## indium zinc oxide (amorphous, 1 In per 1 Zn), In atom (neighbours O at 2.13, 2.14, 2.15, 2.15, 2.27 and 2.51 Å; nearest metal In at 3.24 Å; 2.68 Å from the defect) at interstitial H (charge +1; as a hydroxyl; nearest metals In at 2.6 Å, In at 2.7 Å, In at 2.7 Å, In at 2.8 Å and In at 2.9 Å)
DFT (r2SCAN) results
remark: not checked against measurements; a learned potential made the glass; without the cell's charged background, about 0.2 eV higher per unit of positive charge; with the core hole its sign may differ
In 1s binding energy shift in the initial-state approximation, relative to the In mean in the pristine film: 0.42 eV
initial-state In 1s core-level binding energy shift relative to the same atom in the defect-free structure: 0.29 eV

## pristine (-111) facet of m-ZrO2, F atom (in F4W; bonded to W, and to Zr of the surface; F-W 1.99 Å, F-surface Zr 2.26 Å) of the adsorbed product of the step WF5* → WF4* + F* (earlier: WF6 dissociates at its bond to F), surface coverage 0.75 nm⁻²
PBEsol ΔSCF on r²SCAN+rVV10 geometries results
remark: its lab check passed, but had no case like this; the product may have lower forms
F 1s BE (vs. E_vac of the adsorbate-free surface, one-point calibration to experiment): 690.71 eV

## indium gallium oxide (amorphous, 1 In per 5 Ga), Ga atom (bonded to 4 O and 1 H; to 4 O without the defect; 1.73 Å from the defect) at an O vacancy holding one H (charge +1; as H on metal; the missing O was bonded to 1 In and 2 Ga; nearest metals Ga at 1.7 Å, Ga at 1.8 Å, In at 2.6 Å, Ga at 3.3 Å and In at 3.7 Å)
LAK on r²SCAN geometries results
remark: such values missed their lab check; a learned potential made the glass
⁷¹Ga QCC (C_Q): 16.5 MHz

## α-cristobalite SiO2(101) with a single-silanol density of 4.9 nm⁻², band of the rock of CH3 bonded to Si (mixed with the antisymmetric Si-C stretch of CH3 bonded to Si; the 3rd highest in wavenumber of 3 such; 2 modes per cell) at the reacting site before the step O-SiMe3* + AlMe3 → O-AlMe2* + SiMe4 (earlier: SiMe3(NMe2) binds at O-H and loses NMe2 as HNMe2), simulation cell of 1.6 nm²
DFT (PBEsol) results
remark: such values missed their lab check in r2SCAN+rVV10; less sure, as it couples to atoms that were held
ω_harm (intensity-weighted mean): 641 1/cm

## clean β-Ga2O3(010) surface, C atom (in C4H10Al; bonded to 3 H and C; 2.5 Å above the adsorbate-free surface's top heavy atom) of reacted AlEt3 (split into C4H10Al (on Ga and O) and C2H5 (on Ga)), surface coverage 0.73 nm⁻²
PBEsol ΔSCF on r²SCAN+rVV10 geometries results
remark: its lab check passed, but had no case like this; the surface is metastable, as it has a lower form; other products may be lower
C 1s BE (vs. E_vac of the adsorbate-free surface, one-point calibration to experiment): 290.06 eV

## initially clean (010) facet of α-phase MoO3 with HCl adsorbed to a surface density of 7.0 × 10¹⁴ molecules/cm², cell area 1.29 nm²
r²SCAN+rVV10 results
remark: a rebuilt layer, which a real surface needn't reach; the slab may be too thin
mean Bader charge before the modification, lifted surface Mo bonded to 1 Cl of the added atoms: 2.80 e
mean Bader charge after the modification, lifted surface Mo bonded to 1 Cl of the added atoms: 2.67 e
average pre-modification Mo–O bond distance over the unbroken backbonds of lifted surface Mo coordinated to 1 added Cl: 1.956 Å
avg. Mo–O backbond length, post-modification (intact bonds only, raised surface Mo with 1 added Cl attached): 1.898 Å

## Al5W (space group P6322), V_W–O_i center
RPBE + defect scattering theory results
remark: not checked against measurements; only the initial slope, as a whole at.% may add far less
direction-averaged residual resistivity per atomic percent in the dilute limit: 122 μΩ cm per at.%

## Rh(hfac)(CO)2* → Rh(hfac)(CO)* + CO* on Rh(211) at 10.1 H per nm² precoverage, 1.78 nm² cell, hfac: hexafluoroacetylacetonate
harmonic transition-state theory on optB88-vdW//rev-vdW-DF2 results
remark: the same calculation in rev-vdW-DF2 missed its lab check on clean surfaces' barriers; may be too fast, as any rise to the separated fragments isn't counted
log₁₀ of the forward rate constant k_f (s⁻¹) at 200 °C: 12.3
log₁₀ of the forward rate constant k_f (s⁻¹) at 300 °C: 12.4
log₁₀ of the forward rate constant k_f (s⁻¹) at 400 °C: 12.5
base-10 logarithm of the reaction probability per incident gas molecule at 300 °C, if not blocked by the layer: 0.0

## HfZrO4 (space group P-1), K on Hf's site, an ordered alloy
DFT (r2SCAN) results
number of unpaired electrons (q = +1): 0.0
number of unpaired electrons (q = -1): 0.0
number of unpaired electrons (q = -2): 1
number of unpaired electrons (q = -3): 0.0

## an O vacancy with added H and F near the interface of SiO2 on the polar faces of 4H-SiC, 0.9 Å into the amorphous SiO2 from interface 1, the Si face, (0001), of 4H-SiC against SiO2
hybrid DFT (HSE06) results
remark: one site in one model
total spin moment in charge state +1: 1 Bohr magnetons
largest atomic Hirshfeld spin population, on Si, charge state +1: 0.29 Bohr magnetons

## rock-salt MgO, Sc_Mg–B_Mg center, charge -1, spin 1/2, about Cs symmetry, nucleus: O with 1 B at 1.37 Å and 5 Mg at 2.05 to 2.41 Å, 1.37 Å from the atom with the most spin
r²SCAN on HSE06 geometries results
remark: in a test radical the isotropic part was over 25% off the all-electron value
¹⁷O isotropic hyperfine coupling constant: -16.8 MHz
A_dip(¹⁷O) (A∥ = A_iso + 2A_dip): -12.2 MHz

## one Pb atom on a free-standing 1H-MoTe2 sheet with an isolated Mo vacancy, at its adsorption site
r²SCAN+rVV10 results
net atomic charge of Pb from Bader analysis: 0.58 e
Hirshfeld magnetic moment of Pb: 0.01 Bohr magnetons
total magnetic moment: 0.0 Bohr magnetons
distance of closest approach between Pb and Te atoms: 2.91 Å

## H_i near Al2O3/As-terminated GaAs(001), 3.5 Å into the amorphous Al2O3 from interface 2, the lower As-terminated (001) face of GaAs against Al2O3, bonded to 1 O at charge +1, bonded to 1 Al at charge -1, Fermi level at the VBM of GaAs, against H2 molecules
DFT (r2SCAN) results
remark: one site in one model; not checked against measurements
defect formation energy in charge state +1: 1.05 eV

## gaseous PH2(tBu), name: (tert-butyl)phosphine
binary-encounter-Bethe (BEB) theory on G0W0 levels//ωB97X-D3(BJ) results
remark: not checked against measurements
10 eV total electron ionisation (EI) cross-section: 0.119 Å²
12 eV total electron ionisation (EI) cross-section: 0.615 Å²
15 eV total electron ionisation (EI) cross-section: 2.36 Å²
20 eV total electron ionisation (EI) cross-section: 6.23 Å²
30 eV total electron ionisation (EI) cross-section: 11.7 Å²
50 eV total electron ionisation (EI) cross-section: 15.8 Å²

## reaction Ti(N(CH3)2)2Cl2* → Ti(CH3NCH2)(N(CH3)2)Cl2* + H* on Si-terminated C54-TiSi2(111) precovered with 5.1 I per nm², A = 1.36 nm²
optB88-vdW//rev-vdW-DF2 results
remark: the same calculation in rev-vdW-DF2 missed its lab check on clean surfaces' barriers; it binds differently on the clean surface
ΔE_a,app (covered − clean), with gas-phase reference states: 0.84 eV

## HfO2, Hf PKA, m-phase (baddeleyite), a < b < c, β = 99°, 7 oxygen neighbours, supercell of 192 atoms at 0 K, launched ~3° off one bond's line, heading into that neighbour, 3° from pointing at a bonded neighbour, angle to c 112°, closest approach of the path line 0.2 Å to the O atom 2.0 Å ahead
r²SCAN molecular dynamics results
remark: this method missed its lab check in oxides; from the kinematics of one head-on collision with a free atom
threshold Xe ion energy for any lasting displacement damage: 50.3 eV
minimum incident electron energy to transfer the threshold displacement energy (any surviving defect): 1570 keV

## diamond cubic Si (space group Fd-3m), Au on Si's site next to interstitial vanadium (V, which isn't a vacancy), net spin 2 μB at charge +2 and 1 μB at charge +1
DFT (r2SCAN) results
remark: may be a broken-symmetry spin state; one charge would lose its carrier to a band; such values missed their lab check
structural relaxation energy of the q = +2 state from the atomic positions of the q = +1 state: 0.06 eV
Huang–Rhys S of the final charge state +2 after a vertical transition at the geometry of charge state +1: 2.7
accepting-mode phonon energy ħΩ for charge state +2, along the +2/+1 configuration coordinate: 21 meV
structural relaxation energy of the q = +1 state from the atomic positions of the q = +2 state: 0.06 eV
Huang–Rhys S of the final charge state +1 after a vertical transition at the geometry of charge state +2: 2.8
accepting-mode phonon energy ħΩ for charge state +1, along the +2/+1 configuration coordinate: 22 meV

## reaction Rh(Cp)* → Rh(cyclo[CCHCHCHCH])* + H* on Al/Rh-terminated RhAl(110) precovered with 4.9 AlCl per nm², A = 1.01 nm²
rev-vdW-DF2 results
remark: this method missed its lab check on clean surfaces' barriers; an adsorbed state may be short-lived
transition-state energy relative to the adsorbed reactant: 1.47 eV
activation barrier for the back reaction starting from separately adsorbed products: 0.65 eV

## amorphous In-Ga oxide (In:Ga = 3:1), In atom (bonded to 6 O; 2.93 Å from the defect) at interstitial H (charge +1; as a hydroxyl; nearest metals In at 2.4 Å, In at 2.6 Å, In at 2.6 Å, In at 2.8 Å and In at 2.9 Å)
DFT (r2SCAN) results
remark: not checked against measurements; a learned potential made the glass; without the cell's charged background, about 0.2 eV higher per unit of positive charge; with the core hole its sign may differ
In 1s binding energy shift in the initial-state approximation, relative to the In mean in the pristine film: 0.06 eV
initial-state In 1s core-level binding energy shift relative to the same atom in the defect-free structure: 0.19 eV

## NH2 on the methylcyclopentadienyl-modified Ru(0001) slab (initial MeCp surface density 1.9 per nm²), A = 1.59 nm²
optB88-vdW//rev-vdW-DF2 results
remark: the same calculation in rev-vdW-DF2 missed its lab check on clean surfaces; the clean surface's cell may differ in width
shift in adsorption energy vs. the clean surface (positive if weaker): 0.17 eV

## amorphous indium gallium zinc oxide with an atomic ratio of In:Ga:Zn = 2:3:1, Ga atom (bonded to 4 O; 3.36 Å from the defect) at an O vacancy (charge +2; the missing O was bonded to 1 In and 2 Ga; nearest metals Ga at 2.4 Å, In at 2.5 Å, Ga at 3.4 Å, In at 3.4 Å and Ga at 3.4 Å)
DFT (r2SCAN) results
remark: not checked against measurements; a learned potential made the glass; includes a lasting rearrangement of the glass; without the cell's charged background, about 0.2 eV higher per unit of positive charge; with the core hole its sign may differ
Ga 1s binding energy shift in the initial-state approximation, relative to the Ga mean in the pristine film: -0.11 eV
initial-state Ga 1s core-level binding energy shift relative to the same atom in the defect-free structure: -0.07 eV

## rutile SnO2 (space group P42/mnm), Zn on Sn's site next to a vacancy of O, charge +1, spin 1/2, about Cs symmetry, nucleus: Sn with 6 O at 2.02 to 2.15 Å, 2.15 Å from the atom with the most spin
PBEsol on HSE06 geometries results
atomic spin population (Voronoi partitioning): -0.005 electrons

## Si0.5Ge0.5(100)-(2×1) surface, each dimer atom capped by one F, etch step (*Ge)(*GeF)(*Si)SiF + F(g) → (*Ge)(*GeF)SiF2 + *Si• (F• breaking the Si-Si back bond), site with one Si atom initially bonded to one F (1.59 Å), one Si (2.36 Å) and two Ge (2.39, 2.47 Å), 1.22 nm² surface cell
r²SCAN+rVV10 results
remark: this method missed its lab check on barriers; a barrierless path may exist; its electronic state is in doubt; one random arrangement of the alloy; semilocal DFT tends to lower or remove radicals' barriers; the etchant has already bound at the start; the saddle may be that of another motion
E_a from the initial state of the path: 0.28 eV
apparent activation barrier relative to the separated reactants: -2.84 eV

## HfN (space group Fm-3m), vacancy-mediated Nb diffusion, on the Hf sublattice, in a pair with one Hf vacancy
RPBE on r²SCAN geometries results
remark: the same calculation in r2SCAN missed its lab check
diffusion activation energy at constant vacancy concentration: 4.26 eV

## a-Si2N2O terminated by NH2 (1.7 nm⁻²), OH (3.4 nm⁻²) and NH (3.4 nm⁻²), O atom (bonded to N of the surface) of reacted O2 (split into O (on N) and O (on Si)), surface coverage 0.85 nm⁻²
HSE06 ΔSCF on r²SCAN+rVV10 geometries results
remark: not checked against measurements; one small patch, and a learned potential made the glass; the surface is metastable, as it has a lower form; other products may be lower; less sure, as electrons probably drifted into a level that the hole pulls down
O 1s XPS peak shift in binding energy, referenced to O with 2 bonded H neighbours in H2O vapour: -1.59 eV

## trigonally bonded (sp²) a-BN, reaction B-N + HCl → B-Cl + H-N of one molecule with one B-N bond, at one 1.51 Å B–N bond chosen for a low-energy product, with the attacked B bonded to 3 N and the leaving N bonded to 3 B at 105° and 135° to the bond, in the product
r²SCAN+rVV10 results
remark: the glass is a bond-switching model; the molecule splits at another bond first
B–N distance (attacked atom to leaving atom): 3.31 Å
distance between the attacked B and the Cl of the molecule: 1.75 Å
distance between the Cl of the molecule and the transferred H: 4.36 Å
d(N_leaving–H_transferred): 1.01 Å

## splitting of surface-bound SiHBr2 into surface-bound SiHBr and one bromine adatom on the molybdenum/silicon-terminated (110) face of tetragonal MoSi2
rev-vdW-DF2 results
remark: this method missed its lab check; the saddle has no imaginary mode on a rigid slab; the saddle is mainly another motion than the bond's breaking
transition-state energy relative to the adsorbed reactant: 0.27 eV

## Ge(100)-2×1 with the dangling bond of every dimer atom saturated by one H, etch step (*Ge)2Ge(OH)2 + HF(g) → (*Ge)GeF(OH)2 + *GeH (HF breaking the Ge-Ge back bond; once the site has reacted with 1 H2O), in-plane cell area of 1.28 nm²
r²SCAN+rVV10 results
zero-point vibrational energy (ZPVE) correction to the barrier height from the adsorbed state: -0.17 eV
ΔE_ZPE of the transition state vs. separated reactants: -0.07 eV
ZPE correction to E_ads (before reaction): 0.09 eV
ZPE correction to the reaction energy (separated reactants → product): 0.00 eV

## the reaction CH3C(O)CHCHCHCH* → CH2C(O)CHCHCHCH* + H* on Pt(111)
RPBE//rev-vdW-DF2 results
remark: not checked against measurements
energy change of the surface reaction, each species adsorbed on its own: 0.16 eV

## trisilylamine adsorbed on fluorinated bixbyite In2O3(111), with 3.4 bridging F per nm², coverage 0.56 per nm², reacted: split into Si3NH8 (on O) and H (on O), 1 Si-H bond opened
RPBE-D3//r²SCAN+rVV10 results
remark: not checked against measurements; electrons probably enter the slab's conduction band, so it's sensitive to the cell and method; other products may be lower
reactive adsorption energy from the gas (negative if exothermic): -2.20 eV

## β-Si3N4, V_N–Al_Si center, at the N site with 3 Si neighbors (average distance 1.73 Å), spin moment 1 μB in the +1 charge state and 0 μB in the 0 charge state
DFT (r2SCAN) results
remark: one charge is never the lowest (negative U); one charge would lose its carrier to a band
generalised configuration coordinate offset ΔQ between the +1 and 0 charge states: 2.82 amu^½ Å
peak atomic displacement for the +1/0 charge-state pair: 0.28 Å

## wurtzite AlN, Cr_Al, orientation-averaged, defect charge -1, spin moment 4 μ_B, concentration 1·10²⁰ cm⁻³, neglecting scattering by free electrons and holes
HSE06 (partly with r²SCAN force constants) + T-matrix and Boltzmann transport results
remark: the same calculation in r2SCAN missed its lab check on dopants that give free carriers; the defect's scattering is probably a little low; leaves out scattering by the defect's spin or reorientation
lattice thermal conductivity reduction at 300 K: 59 %
defect contribution to the thermal resistivity at 300 K: 4.2 m K/kW